First-principles data

According to LAK + Boltzmann transport with a constant relaxation time, Ni2SnP (Pnma) (r2SCAN structure, axes b < c < a) (remark: the same calculation in r2SCAN missed its lab check on Hall coefficients for a constant mean free path; so anisotropic that a polycrystal's value can lie far from the mean) has a low-field ordinary Hall constant at 295 K for a field applied along the a direction (positive if hole-like) of 3.27 ×10⁻¹⁰ m³/C, an ordinary RH (B ∥ b, B → 0, 295 K) of 0.396 ×10⁻¹⁰ m³/C, a low-field ordinary Hall coefficient RH at 295 K for B ∥ c of 2.47 ×10⁻¹⁰ m³/C and an ordinary ⟨RH⟩ (295 K, B → 0, orientation average) of 2.05 ×10⁻¹⁰ m³/C.
At the r2SCAN + Boltzmann transport with a constant mean free path level, Al1 Li2 Pd1 (F-43m, #216) (DFT-r2SCAN optimised crystal structure) (remark: this method missed its lab check; the mean Hall coefficient's sign depends on the scattering that is assumed; the bands' parts of the mean Hall coefficient nearly cancel, so unequal scattering could change even its sign) shows an ordinary low-field Hall coefficient RH at 295 K (negative for electrons) of -0.061 ×10⁻¹⁰ m³/C.
At the r2SCAN + Boltzmann transport with a constant mean free path level, TaTe4 (P4/mcc) (r2SCAN structure) (remark: this method missed its lab check; without dispersion, so weakly bound layers or chains may lie too far apart; so anisotropic that a polycrystal's value can lie far from the mean) shows a low-field ordinary Hall constant at 295 K for a field applied along the a direction (positive if hole-like) of -6.72 ×10⁻¹⁰ m³/C, a low-field ordinary Hall coefficient RH at 295 K for B ∥ c of -27.2 ×10⁻¹⁰ m³/C and an ordinary ⟨RH⟩ (295 K, B → 0, orientation average) of -13.6 ×10⁻¹⁰ m³/C.
At the r2SCAN + Boltzmann transport with a constant mean free path level, Pd13 Tl9 (P-3m1, #164) (DFT-r2SCAN optimised crystal structure) (remark: this method missed its lab check; a component's sign depends on the scattering that is assumed; the bands' parts of the mean Hall coefficient nearly cancel, so unequal scattering could change even its sign) shows a low-field ordinary Hall constant at 295 K for a field applied along the a direction (positive if hole-like) of -4.72 ×10⁻¹⁰ m³/C, a low-field ordinary Hall coefficient RH at 295 K for B ∥ c of 3.87 ×10⁻¹⁰ m³/C and an ordinary ⟨RH⟩ (295 K, B → 0, orientation average) of -1.86 ×10⁻¹⁰ m³/C.
According to PBEsol + Boltzmann transport with a constant mean free path, P7 Pd9 Zr5 (Amm2, #38) (crystal structure from r2SCAN, cell edges a, c, b in order of increasing length) (remark: the same calculation in r2SCAN missed its lab check; a component's sign depends on the scattering that is assumed) has a low-field ordinary Hall constant at 295 K for a field applied along the a direction (positive if hole-like) of 6.20 ×10⁻¹⁰ m³/C, an ordinary RH (B ∥ b, B → 0, 295 K) of -3.59 ×10⁻¹⁰ m³/C, a low-field ordinary Hall coefficient RH at 295 K for B ∥ c of 36.4 ×10⁻¹⁰ m³/C and an ordinary ⟨RH⟩ (295 K, B → 0, orientation average) of 13.0 ×10⁻¹⁰ m³/C.
At the r2SCAN+SOC + Boltzmann transport with a constant mean free path level, SrNiGe2 (Cmcm) (r2SCAN structure, axes c < a < b) (remark: the same calculation in r2SCAN missed its lab check; a component's sign depends on the scattering that is assumed; so anisotropic that a polycrystal's value can lie far from the mean) shows a low-field ordinary Hall constant at 295 K for a field applied along the a direction (positive if hole-like) of 2.48 ×10⁻¹⁰ m³/C, an ordinary RH (B ∥ b, B → 0, 295 K) of -0.363 ×10⁻¹⁰ m³/C, a low-field ordinary Hall coefficient RH at 295 K for B ∥ c of 0.840 ×10⁻¹⁰ m³/C and an ordinary ⟨RH⟩ (295 K, B → 0, orientation average) of 0.985 ×10⁻¹⁰ m³/C.
According to PBEsol + Boltzmann transport with a constant relaxation time, PtTe (R-3m) (r2SCAN structure) (remark: the same calculation in r2SCAN missed its lab check on Hall coefficients for a constant mean free path; without dispersion, so weakly bound layers or chains may lie too far apart) has a low-field ordinary Hall constant at 295 K for a field applied along the a direction (positive if hole-like) of 1.66 ×10⁻¹⁰ m³/C, a low-field ordinary Hall coefficient RH at 295 K for B ∥ c of 2.04 ×10⁻¹⁰ m³/C and an ordinary ⟨RH⟩ (295 K, B → 0, orientation average) of 1.79 ×10⁻¹⁰ m³/C.
According to HSE06 + Boltzmann transport with a constant relaxation time, TiNiSi-type LaPtSn (r2SCAN-relaxed structure, b < a < c) (remark: the same calculation in r2SCAN missed its lab check on Hall coefficients for a constant mean free path; the mean Hall coefficient's sign depends on the scattering that is assumed; so anisotropic that a polycrystal's value can lie far from the mean) has a low-field ordinary Hall constant at 295 K for a field applied along the a direction (positive if hole-like) of 6.46 ×10⁻¹⁰ m³/C, an ordinary RH (B ∥ b, B → 0, 295 K) of -1.81 ×10⁻¹⁰ m³/C, a low-field ordinary Hall coefficient RH at 295 K for B ∥ c of 6.67 ×10⁻¹⁰ m³/C and an ordinary ⟨RH⟩ (295 K, B → 0, orientation average) of 3.77 ×10⁻¹⁰ m³/C.
According to RPBE + Boltzmann transport with electron-phonon scattering, Os (P63/mmc) (remark: the same calculation in r2SCAN missed its lab check on Hall coefficients for a constant mean free path) has a low-field ordinary Hall constant at 295 K for a field applied along the a direction (positive if hole-like) of 1.31 ×10⁻¹⁰ m³/C, a low-field ordinary Hall coefficient RH at 295 K for B ∥ c of 0.951 ×10⁻¹⁰ m³/C, an ordinary ⟨RH⟩ (295 K, B → 0, orientation average) of 1.19 ×10⁻¹⁰ m³/C and a phonon-limited Hall mobility at 295 K from direction-averaged transport coefficients of 15 cm2/V·s.
At the PBEsol + Boltzmann transport with a constant mean free path level, L10 PtZn (P4/mmm, #123) (DFT-r2SCAN optimised crystal structure) (remark: the same calculation in r2SCAN missed its lab check) shows a low-field ordinary Hall constant at 295 K for a field applied along the a direction (positive if hole-like) of -0.123 ×10⁻¹⁰ m³/C, a low-field ordinary Hall coefficient RH at 295 K for B ∥ c of 3.77 ×10⁻¹⁰ m³/C and an ordinary ⟨RH⟩ (295 K, B → 0, orientation average) of 1.17 ×10⁻¹⁰ m³/C.
According to HSE06 + Boltzmann transport with a constant relaxation time, Hg1 Mg2 (Pnma, #62) (r2SCAN-relaxed structure, b < a < c) (remark: the same calculation in r2SCAN missed its lab check on Hall coefficients for a constant mean free path; the mean Hall coefficient's sign depends on the scattering that is assumed) has a low-field ordinary Hall constant at 295 K for a field applied along the a direction (positive if hole-like) of 2.04 ×10⁻¹⁰ m³/C, an ordinary RH (B ∥ b, B → 0, 295 K) of -0.197 ×10⁻¹⁰ m³/C, a low-field ordinary Hall coefficient RH at 295 K for B ∥ c of 2.12 ×10⁻¹⁰ m³/C and an ordinary ⟨RH⟩ (295 K, B → 0, orientation average) of 1.32 ×10⁻¹⁰ m³/C.
At the r2SCAN+SOC + Boltzmann transport with a constant relaxation time level, Rh1 Si1 Y1 (Pnma, #62) (r2SCAN-relaxed structure, b < a < c) (remark: the same calculation in r2SCAN missed its lab check on Hall coefficients for a constant mean free path) shows a low-field ordinary Hall constant at 295 K for a field applied along the a direction (positive if hole-like) of 1.62 ×10⁻¹⁰ m³/C, an ordinary RH (B ∥ b, B → 0, 295 K) of 2.08 ×10⁻¹⁰ m³/C, a low-field ordinary Hall coefficient RH at 295 K for B ∥ c of -3.34 ×10⁻¹⁰ m³/C and an ordinary ⟨RH⟩ (295 K, B → 0, orientation average) of 0.119 ×10⁻¹⁰ m³/C.
According to HSE06 + Boltzmann transport with a constant mean free path, Ge1 Ni1 Sr1 (Pnma, #62) (r2SCAN-relaxed structure, b < a < c) (remark: the same calculation in r2SCAN missed its lab check; so anisotropic that a polycrystal's value can lie far from the mean) has a low-field ordinary Hall constant at 295 K for a field applied along the a direction (positive if hole-like) of -5.64 ×10⁻¹⁰ m³/C, an ordinary RH (B ∥ b, B → 0, 295 K) of 10.1 ×10⁻¹⁰ m³/C, a low-field ordinary Hall coefficient RH at 295 K for B ∥ c of -3.99 ×10⁻¹⁰ m³/C and an ordinary ⟨RH⟩ (295 K, B → 0, orientation average) of 0.169 ×10⁻¹⁰ m³/C.
According to LAK + Boltzmann transport with a constant relaxation time, S1 Ti1 (P-6m2, #187) (DFT-r2SCAN optimised crystal structure) (remark: the same calculation in r2SCAN missed its lab check on Hall coefficients for a constant mean free path; a component's sign depends on the scattering that is assumed) has a low-field ordinary Hall constant at 295 K for a field applied along the a direction (positive if hole-like) of 129 ×10⁻¹⁰ m³/C, a low-field ordinary Hall coefficient RH at 295 K for B ∥ c of 75.8 ×10⁻¹⁰ m³/C and an ordinary ⟨RH⟩ (295 K, B → 0, orientation average) of 111 ×10⁻¹⁰ m³/C.
At the LAK + Boltzmann transport with a constant mean free path level, As1 Cd1 Pt5 (P4/mmm, #123) (DFT-r2SCAN optimised crystal structure) (remark: the same calculation in r2SCAN missed its lab check) shows a low-field ordinary Hall constant at 295 K for a field applied along the a direction (positive if hole-like) of 6.22 ×10⁻¹⁰ m³/C, a low-field ordinary Hall coefficient RH at 295 K for B ∥ c of 3.57 ×10⁻¹⁰ m³/C and an ordinary ⟨RH⟩ (295 K, B → 0, orientation average) of 5.33 ×10⁻¹⁰ m³/C.
According to PBEsol + Boltzmann transport with electron-phonon scattering, purple plague (AuAl2) (remark: the same calculation in r2SCAN missed its lab check on Hall coefficients for a constant mean free path) has an ordinary low-field Hall coefficient RH at 295 K (negative for electrons) of 1.75 ×10⁻¹⁰ m³/C and a 295 K carrier Hall mobility (phonon scattering only) of 30 cm2/V·s.